At the r2SCAN+rVV10 level, Pd8Ge [I4/mmm, No. 139] shows a formation energy from the elements of -0.18 eV/atom.

According to RPA@r2SCAN, H4ZnO2F2 [C2/m, No. 12] has a formation energy from the elements of -1.53 eV/atom.

At the RPA@PBEsol level, MoIr3Ni2 [C2/m, No. 12] (remark: doubtful: it includes the strain energy of another functional's geometry) shows a formation energy from the elements of -0.04 eV/atom.

According to GAM, Co4PtNi4 [I4/mmm, No. 139] (remark: doubtful: it includes the strain energy of another functional's geometry) has a formation energy from the elements of -0.01 eV/atom.

According to r²SCAN, ordered Hf0.5Ti0.5Fe2 [P-3m1, No. 164] (remark: doubtful) has a formation energy from the elements of -0.23 eV/atom.

At the HSE06 level, Ir2BC3 [Fmm2] shows a formation energy from the elements of 0.27 eV/atom.

According to PBEsol, SrIr3Al2 [P6/mmm] has a formation energy from the elements of -0.60 eV/atom.

At the PBEsol level, CaRhC [P4_2/mmc, No. 131] shows a formation energy from the elements of 0.00 eV/atom.

According to PET-OMat-S (machine-learned potential), Zr6AuZn [Pm-3, No. 200] has a formation energy from the elements of -0.25 eV/atom.

At the LDA level, Cs2GeCl3Br [I4mm, No. 107] shows a formation energy from the elements of -1.87 eV/atom.

According to HSE06, KAgO2 [Cmcm, No. 63] has a formation energy from the elements of -0.60 eV/atom.

According to rev-vdW-DF2, Pt2S2SeTe [P2_1/m, No. 11] has a formation energy from the elements of -0.39 eV/atom.

According to PET-OMat-S (machine-learned potential), Ta3W2Nb3 [Imm2] has a formation energy from the elements of -0.01 eV/atom.

At the rVV10 level, Ta4ReS10 [Cm, No. 8] shows a formation energy from the elements of -1.08 eV/atom.

At the HSE06 level, Pb2CdS2Se [C2] shows a formation energy from the elements of -0.58 eV/atom.

According to r²SCAN, LuAl2Ga6 [P6/mmm, No. 191] has a formation energy from the elements of -0.06 eV/atom.